Computed values

Crystal & Symmetry & Case & Theory & Remark & ¹³⁹La Fermi contact hyperfine coupling [MHz] & Anisotropic ¹³⁹La hyperfine coupling constant b (A∥ = a + 2b) [MHz] \\
\hline
hexagonal La2O3 & P-3m1 & Hf on La's site next to interstitial H, charge -1, spin 1/2, about Cs symmetry, nucleus: La with 7 O at 2.36 to 2.84 Å, 3.86 Å from the atom with the most spin & DD-PBE0 on HSE06 geometries & hardly checked against measurements for such a metal; a lower, rearranged state exists; the cell is far too small for this state; the orbital term is left out, and may be large; the isotropic part lacks core polarization & -8.47 & 4.71 \\